| crystal | symmetry | system | functional | result |
|---|---|---|---|---|
| Mg6ZnAl | P-6m2 | - | r2SCAN meta-GGA | density of states within about 0.4 eV of the Fermi level 0.349 states/eV per atom |
| Al<sub>3</sub>Sc<sub>2</sub>N<sub>5</sub> | Imm2 | P-for-N substitution (next to 4 Al), 1 of 25 replaced | r2SCAN meta-GGA | lattice constant a 3.250 Å; lattice constant b 16.56 Å; lattice constant c 4.556 Å; mean distance from the doped site to its 4 nearest neighbours 2.252 Å; change in volume per atom 3.169 % |